{"formula": "TaNbP4", "sg": "No. 8", "xc": "DFT (PBEsol)", "minimum first-shell coordination distance d_min of Nb [Å]": 2.554, "maximum distance from Nb to its first-shell neighbors [Å]": 3.246}
{"formula": "Ti4C3N", "sg": "No. 221", "case": "on the lattice of Hf4C3N", "xc": "DFT (PBE)", "compression modulus [GPa]": 95}
{"formula": "Li4CaN2", "sg": "No. 141", "case": "+2.4% biaxial strain in the (001) plane", "xc": "DFT (PBEsol)", "εzz (z normal to the (001) plane) [%]": -1.109}
{"formula": "cobalt dibromide", "case": "2D sheet, +1.6% uniaxial strain along a shortest lattice vector", "xc": "DFT (PBEsol)", "magnetic moment [Bohr magnetons per atom]": 1.00}
{"formula": "TiVO4", "sg": "No. 119", "xc": "MACE-MPA-0 (machine-learned potential)", "lowest q = 0 optical phonon frequency ν_opt (minus sign if imaginary) [1/cm]": 26.47}
{"formula": "In2GaAsSb2", "sg": "No. 156", "xc": "DFT (LDA)", "lowest q = 0 optical phonon frequency ν_opt (minus sign if imaginary) [1/cm]": 33.75}
{"formula": "Zr2TiMoS8", "sg": "No. 10", "case": "+1% uniaxial strain along [100]", "xc": "DFT (LDA)", "density of electronic states g(E) within roughly 0.4 eV on either side of the Fermi level [states/eV per atom]": 0.408}
{"formula": "NaCuV2O6", "sg": "No. 15", "xc": "PBE+U", "lattice constant a [Å]": 10.46, "cell length b [Å]": 10.34, "lattice constant c [Å]": 5.844, "β angle of the conventional unit cell [°]": 112.8}
{"formula": "W3TeO12", "sg": "No. 38", "xc": "DFT (PBE)", "calculated minimum direct band gap [eV]": 1.420}
{"formula": "InGaPSb", "sg": "No. 160", "case": "+1.5% uniaxial strain along [11-20]", "xc": "DFT (PBEsol)", "mean lateral strain ε_lat [%]": -0.478}
{"formula": "TaPbS2", "sg": "No. 194", "xc": "DFT (r2SCAN)", "formation energy per atom [eV per atom]": -1.01}
{"formula": "InGaNAs", "sg": "No. 160", "xc": "PET-OMat-S (machine-learned potential)", "compression modulus [GPa]": 80}
{"formula": "W4SSe7", "sg": "No. 156", "xc": "HSE06@PBE", "calculated minimum direct band gap [eV]": 1.480}
{"formula": "NaAlO2", "sg": "R-3m", "xc": "PBE+D3", "atomic volume [Å3/atom]": 11.1}
{"formula": "1T-hafnium diselenide", "sg": "No. 164", "case": "-3% biaxial strain in the (0001) plane, other dimensions held", "xc": "PET-MAD-S 1.6+D3(BJ) (machine-learned potential)", "remark": "without LO-TO splitting", "maximum zone-center phonon frequency (no LO-TO splitting) [1/cm]": 245}
{"formula": "tungsten disulphide", "case": "2D sheet, +1% uniaxial strain along a shortest lattice vector, other dimensions held", "xc": "Stillinger-Weber (force field)", "strain energy Es [meV/atom]": 1.118, "σ2D (uniaxial, tensile positive) [N/m]": 1.258}
{"formula": "In5AlP2As4", "sg": "Pm", "xc": "DFT (r2SCAN)", "direction-averaged hole mass mh (harmonic mean) [m₀]": 0.090}
{"formula": "CdCu3O4", "sg": "No. 156", "xc": "PBE+U", "magnetic moment [Bohr magnetons per atom]": 0.37}
{"formula": "rock-salt ZrN", "sg": "Fm-3m", "xc": "rev-vdW-DF2", "remark": "without LO-TO splitting", "maximum zone-center phonon frequency (no LO-TO splitting) [1/cm]": 493}
{"formula": "TaVSe5", "sg": "No. 107", "case": "at 4.5 GPa", "xc": "DFT (PBEsol)", "atomic volume [Å3/atom]": 32.0}
{"formula": "SiSn", "sg": "No. 156", "xc": "DFT (LDA)", "formation energy per atom [eV per atom]": 0.17}
{"formula": "InAlO3", "sg": "No. 221", "xc": "LDA (VWN)", "density of electronic states g(E) within roughly 0.2 eV on either side of the Fermi level [states/eV per atom]": 0.277}
{"formula": "Zn4InScO7", "sg": "P63/mmc", "xc": "DFT (r2SCAN)", "remark": "doubtful: it includes the strain energy of another functional's geometry", "formation energy per atom [eV per atom]": -2.03}
{"formula": "Ga4TeSe2S", "sg": "No. 156", "xc": "PBE+D3(BJ)", "average electron effective mass [m₀]": 0.12}